Formula, Symmetry, Case, Theory, Remark, Result, experimental value
BaSrTi2O6, Cm, "La substituting for Sr, 1 in 4", PBEsol, -, length of lattice vector a 5.562 Å; lattice constant b 5.562 Å; c-axis length 7.857 Å; ⟨d⟩ from the doped site to its 12 NNs 2.707 Å; ΔV/V (per-atom volumes) -0.638 %, -
Co2PdNi, "R-3m, #166", -, PBEsol, -, length of lattice vector a 2.554 Å; c-axis length 49.35 Å; mass density 10.11 g cm⁻³; mean nearest-neighbor separation 2.464 Å; shortest nearest-neighbor distance 2.431 Å, -
Ga4AlPAs4, "P1, #1", "neutral As vacancy (VAs) (site 1 of 4), 30-atom cell", PBE, "doubtful: the moment doesn't fit the electron count, so bands are partly filled on this k-mesh", total spin magnetic moment of the cell 0.778 μ_B; maximum spin magnetic moment on a single atom 0.050 μ_B, -
SnSi4Ge5, Cm, "Ga substituting for Si (site 4 of 4), 1 in 12", PET-OMat-S (machine-learned potential), -, substitution energy -0.04 eV, -
ScAlO3, C2/m, "(001) surface, 17.3 Å film", PBEsol, doubtful: it includes the strain energy of another functional's geometry, surface formation energy 1.70 J m⁻², -
Eu3Zn6As4P2, C2/m, -, r2SCAN, doubtful, DOS near EF (about ±0.4 eV) 0.382 states/eV per atom; spin polarization near the Fermi level 78.64 %, -
HfTiGe2Si2, C2, -, revPBE, -, DOS near EF (about ±0.2 eV) 0.338 states/eV per atom, -
ordered Ga0.5Al0.5N, "P3m1, #156", "(11-20) slab, 7.9 Å film", LDA, -, electron affinity (EA) 4.01 eV, -
CoCu, "P-6m2, #187", "(11-20) slab, 6.1 Å film", PBEsol, -, magnetic moment per atom 0.84 μB/atom, -
VCoNiSi3, "R3m, #160", "(11-20) slab, 7.6 Å film", PET-OMat-S (machine-learned potential), -, surface formation energy 1.93 J m⁻², -
zinc-blende aluminum antimonide, -, "(110) slab, 17.4 Å film", PBE+D3(BJ), -, IP 4.66 eV, "ionisation energy 5.22 eV (single crystal, (110) face, 2e+17 carriers per cm³, 300 K, p-type, photoemission threshold)"
Cd3Hg3S3TeSe2, "P31m, #157", -, PET-OMAD-S (machine-learned potential), -, polycrystalline shear wave velocity 1.440 km s⁻¹; ΘD (elastic) 160.1 K, -